{"compound": "tetragonal InAuSb", "space_group": "P4/nmm", "method": "AM05", "density of states N(E) averaged over approximately EF ± 0.2 eV [states/eV per atom]": 0.338}
{"compound": "monoclinic Ag2Cu2Ni", "space_group": "Cm", "method": "WC", "formation energy [eV atom⁻¹]": 0.18}
{"compound": "monoclinic HgCdS2", "space_group": "C2", "system": "+1.2% isotropic strain within the (010) plane", "method": "DFT-r2SCAN", "remark": "without LO-TO splitting", "ω_max(Γ) [cm-1]": 327}
{"compound": "delafossite AlCuO2", "space_group": "R-3m", "system": "-0.8% uniaxial strain parallel to [11-20]", "method": "AM05", "computed band gap [eV]": 1.96}
{"compound": "tetragonal Pd6TaMg", "space_group": "P4/mmm", "method": "DFT-HSE06", "computed band gap [eV]": 0.00}
{"compound": "monoclinic InAg3La2", "space_group": "Cm", "method": "PET-OMat-S (machine-learned potential)", "lowest Γ-point phonon frequency excluding acoustic modes (imaginary reported as negative) [cm-1]": 47.60}
{"compound": "Nb6RuAlC4", "space_group": "P-6m2", "method": "PET-MAD-S 1.6 (machine-learned potential)", "GH [GPa]": 87.85, "Young's modulus (Voigt–Reuss–Hill average) [GPa]": 231.4, "elastic tensor component C11 [GPa]": 358.1, "elastic tensor component C12 [GPa]": 110.3, "elastic tensor component C13 [GPa]": 151.3, "elastic tensor component C33 [GPa]": 356.1}
{"compound": "Ba2SrY4O9", "space_group": "R3", "method": "DFT-PBEsol", "K0 [GPa]": 113}
{"compound": "trigonal ZnBeHgTe3", "space_group": "P3m1", "method": "DFT-r2SCAN", "me* [m₀]": 0.10}
{"compound": "CeCo2P2", "space_group": "I4/mmm", "method": "optB86b-vdW", "density of states N(E) averaged over approximately EF ± 0.4 eV [states/eV per atom]": 1.310, "spin polarization P close to the Fermi level [%]": -10.53, "largest local spin magnetic moment μ_spin [μ_B]": 0.636}
{"compound": "CaAuAl6", "space_group": "P4/mmm", "method": "DFT-r2SCAN", "crystal density [g/cm³]": 4.192, "⟨dNN⟩ [Å]": 2.679, "length of lattice vector a [Å]": 4.250, "lattice parameter c [Å]": 8.750, "average distance from the Au site to its 8 nearest neighbors [Å]": 2.607}
{"compound": "trigonal Ag2CaTe2", "space_group": "P-3m1", "method": "r²SCAN50", "computed lowest direct bandgap [eV]": 4.121}
{"compound": "monoclinic Mg2B3", "space_group": "C2/m", "method": "DFT-HSE06", "remark": "doubtful: it relaxed to a cell whose proportions differ from the given one's by over 8%", "formation energy [eV atom⁻¹]": 0.65}
{"compound": "Sr4As", "space_group": "Pm-3m", "method": "DFT (LDA)", "mean atomic volume [Å3/atom]": 43.5}
{"compound": "tetragonal TiHfC2", "space_group": "P4/mmm", "method": "DFT-PBEsol", "crystal density [g/cm³]": 9.314, "⟨dNN⟩ [Å]": 2.230, "length of lattice vector a [Å]": 3.164, "lattice parameter c [Å]": 4.459, "average distance from the Ti site to its 6 nearest neighbors [Å]": 2.235}
{"compound": "monoclinic BaThRbCsS4", "space_group": "P2/m", "method": "DFT-PBEsol", "mean atomic volume [Å3/atom]": 31.9}